{"formula": "vicinal 4H-SiC(000-1) surface with bilayer steps and H termination", "case": "reaction SiHCl(g) + H* → SiH2Cl* (insertion in a surface bond) at a surface Si atom at a step's edge, surface supercell of 2.62 nm²", "xc": "rev-vdW-DF2//r²SCAN+rVV10", "remark": "not checked against measurements", "activation barrier relative to the adsorbed state [eV]": 0.48, "apparent activation energy (TS relative to the separated reactants) [eV]": -0.35, "activation energy of the reverse reaction [eV]": 1.57}
{"formula": "gaseous LaCp⁻", "case": "doublet, anion of: (cyclopentadienyl)lanthanum", "xc": "PBE0-D3(BJ)//ωB97X-D3(BJ)", "E_elec(S = 3/2) − E_elec(S = 1/2) [eV]": 0.35}
{"formula": "dried amorphous SiO2 substrate with exposed, strained silicon sites and 1.4 × 10¹⁴ free OH groups per cm²", "case": "N atom (bonded to 2 C and Si, and to Si of the surface) of intact adsorbed trimethyl(pyrrolidino)silane, surface concentration Γ = 0.69 nm⁻²", "xc": "PBEsol ΔSCF on r²SCAN+rVV10 geometries", "remark": "not checked against measurements; one small patch, and a learned potential made the glass; the surface is metastable, as it has a lower form", "core-level N 1s binding-energy shift (relative to N bonded to 2 C and Si in gaseous SiMe3(NC4H8)) [eV]": 2.49}
{"formula": "transition structure for formation of Pt(CH2CHCH2)(C2H5) and Zn(CH2CHCH2)(C2H5) via gas-phase ligand exchange of Pt(CH2CHCH2)2 with Zn(C2H5)2", "case": "S = 0 pathway", "xc": "ωB97X-D3(BJ)", "length of the developing zinc–carbon bond [angstrom]": 2.63, "MBO(Zn···C) for the bond being formed": 0.25}